First-principles data

* orthorhombic ThAgCsS3 (#63): HSE06 computed energy band gap 3.32 eV
* rhombohedral Ni8MnZr3 (#160): r2SCAN computed energy band gap 0.00 eV
* monoclinic PbAg2SiF8 (#10): r2SCAN electron effective mass at 12° from the normal to the bc plane 0.63 m_0, electron effective mass at 12° from the c axis 0.77 m_0, effective mass of electrons along the crystallographic b axis 1.8 m_0
* cubic InNi4Zr (#216): r2SCAN ε_1 at 633 nm -2.0, ε_2 at 633 nm 16